First-principles data

compound & system & theory & remark & result \\
\hline
SiF4 adsorbed on amorphous Al2O3 with 7.2 OH per nm² & coverage 0.90 per nm², intact & ωB97M-V//r²SCAN+rVV10 & not checked against measurements; one small patch, and a learned potential made the glass; the surface is metastable, as it has a lower form; a bond of the surface opens & Ead (negative values indicate attraction to the surface) -1.22 eV \\
RhF6 on the Al/Rh-terminated (110) surface of RhAl & - & rev-vdW-DF2 & this method missed its lab check; some starts fell apart, so it may be short-lived & adsorption energy, with more negative values meaning stronger binding -5.40 eV; ΔEf (vs. Rh(s), HF(g), H2(g)) 1.90 eV \\
SiI2 on Mo(111) & - & r²SCAN+rVV10//rev-vdW-DF2 & the same calculation in rev-vdW-DF2 missed its lab check & adsorption energy, with more negative values meaning stronger binding -4.55 eV; reaction energy to form it from the gases HI, SiH4 and H2 -4.37 eV \\
SiHCl3 adsorbed on dried amorphous SiO2, with strained, exposed Si and 1.4 free OH per nm² & coverage 0.69 per nm², intact & HSE06-D3//r²SCAN+rVV10 & the same calculation in r2SCAN+rVV10 missed its lab check; one small patch, and a learned potential made the glass; the surface is metastable, as it has a lower form; at best metastable, as a reacted form is lower in r2SCAN+rVV10 & Ead (negative values indicate attraction to the surface) -0.72 eV \\
HNMe2 adsorbed on a free monolayer of MoS2, with one top S in 16 missing & coverage 0.72 per nm², intact & RPBE-D3//r²SCAN+rVV10 & not checked against measurements & Ead (negative values indicate attraction to the surface) -0.38 eV \\
adsorbed SiH4 on clean MgO(100) & coverage 0.71 per nm², intact & RPBE-D3//r²SCAN+rVV10 & not checked against measurements & Ead (negative values indicate attraction to the surface) -0.45 eV \\
RuCp2 adsorbed on Ru(10-11) & - & optB88-vdW//rev-vdW-DF2 & the same calculation in rev-vdW-DF2 missed its lab check & adsorption energy, with more negative values meaning stronger binding -1.27 eV; ΔEf (vs. Ru(s), CH4(g), H2(g)) 10.70 eV \\
Cr(CO)6 on clean CoSi2(111) with a Si-Co-Si trilayer termination & coverage 0.91 per nm², intact & r²SCAN+rVV10 & not checked against measurements & Ead (negative values indicate attraction to the surface) -0.39 eV \\